DFT results

When Mg₃PAs [Pmm2] ((001)-plane biaxial strain: +2%) is calculated with PBEsol (remark: doubtful), the mean electronic relative permittivity is 8.275.
When rock-salt potassium bromide is calculated with PBE, the mean electronic relative permittivity is 2.506, the long-wavelength refractive index (mean over directions) is 1.583 and the birefringence (extraordinary less ordinary index) is 0.000. In experiments on it, the electronic permittivity is 2.33 (rock-salt, square of optical refractive index) and the refractive index is 1.527 (at 9724 nm, 295.15 K).
We ran PBEsol on InGa2Al2N5 [R3m] (remark: doubtful) and found that its mean electronic relative permittivity is 5.934 and its long-wavelength refractive index (mean over directions) is 2.436.
When the potassium lanthanum titanium oxide KLaTi₂O₆ [Amm2] is calculated with PBEsol, the mean electronic relative permittivity is 6.424 and the long-wavelength refractive index (mean over directions) is 2.534.